First-principles data

| Crystal | Symmetry | System | Method | Remark | Result |
|---|---|---|---|---|---|
| Sc4RhPd3 | P4/mmm | (110) face, 6.8 Å film | DFT-HSE06 | doubtful | density of states within about 0.2 eV of the Fermi level 0.547 states/eV per atom |
| Pd5Ag | - | (010)-oriented film, about 12 Å thick | DFT-PBEsol | - | density of states within about 0.2 eV of the Fermi level 1.489 states/eV per atom |
| InAl8 | I4/mmm | (001) surface, 6.0 Å film | PET-OMat-S (machine-learned potential) | - | surface energy 0.74 J/m2 |
| KHgTlTe | F-43m | (110) surface, 11.3 Å film | DFT-PBEsol | doubtful: the cells may differ in a second way, such as a distortion that only some of them made, so their differences needn't come from the stated change | calculated smallest direct gap 1.243 eV |
| YZnNiGe2 | I-4m2 | lanthanum atom occupying an yttrium lattice site, 1 in 5 | r²SCAN+SOC | doubtful: it includes the strain energy of another functional's geometry | substitution energy -0.10 eV |
| LaPdAuAg | R3m | - | DFT-r2SCAN | - | lattice constant a 4.651 Å; lattice constant c 14.29 Å |
| Co2Pt2Cu | Imm2 | (110) surface, 4.3 Å film | HISS | - | calculated band gap 0.00 eV |
| ZrTiFe2H2 | C2/m | - | PET-OMat-S (machine-learned potential) | - | transverse speed of sound in a polycrystal 2.986 km/s; elastic Debye temperature 455.9 K |
| TiSnPt2S8 | P3m1 | neutral tin self-interstitial, 36-atom cell, from the pure elements | MACE-MPA-0 (machine-learned potential) | doubtful: it includes the strain energy of another functional's geometry | formation energy 0.58 eV |
| MgCdTe2 | C2/m | (010) face, 4.2 Å film | r²SCAN+D4+SOC | - | ionization energy 5.14 eV |
| ScAgSnS3 | Cmcm | (010) face, 13.7 Å film | HISS | - | electron affinity 4.02 eV |
| SnAt2 | P63mc | nanosheet, 2 layers | rVV10 | - | cleavage energy 0.31 J/m2 |
| AuCu | Pm-3m | Pt substituting for Au, 1 in 16 | DFT-PBEsol | - | density of states within about 0.4 eV of the Fermi level 0.296 states/eV per atom |
| Y3PtAl3Si2 | P-62m | - | TM | - | density of states within about 0.4 eV of the Fermi level 0.377 states/eV per atom |
| Li5AgO4 | C2/m | - | N12-SX | - | median energy of the optical transitions 6.678 eV |
| TiCo5 | Cmmm | - | DFT-PBEsol | - | net magnetic moment 0.89 μB/atom |